First-principles data

Calculations on NaCuO2 (Cmcm) with r2SCAN+U yield a density of 4.33 g/cm^3 and a decomposition energy ΔE$_d$ (compound minus competing phases) of 9 meV per atom. With r²SCAN, we obtain for ScSbTe (No. 129) a net magnetic moment μ of 0.0 μB per atom. Calculations on ZnBeSe$_2$ (No. 115) with r2SCAN+rVV10 yield a net magnetic moment μ of 0.0 μB per atom. Calculations on RbLi2I3 (Pmn2_1) with r2SCAN+rVV10 yield a modulus of elasticity in shear of 4 GPa and a Young's modulus of elasticity of 11 GPa. With r2SCAN, with independent particles, we obtain for Re$_6$CN (No. 187) an Im(ñ) of the film at 365 nm of 3.01 and a refractive index n of the film at 365 nm of 2.94. With HSE, we obtain for Al$_2$SnTe$_4$ (No. 79) a calculated electronic band gap of 1.7 eV. With at 0 K, the Pockels tensor, we obtain for AgIn(SeO$_4$)$_2$ (No. 12) a maximum r$_{ij}$^S of 0.00 pm/V, a maximum clamped EO figure of merit n³r/ε$_r$ (ε$_r$ in the field direction) of 0.00 pm/V and a constant-strain EO figure of merit n³r in the most favorable direction of 0.0 pm/V. With r²SCAN, we obtain for GaGeP(11-20) surface (No. 156) a surface energy of 1.0 J m⁻².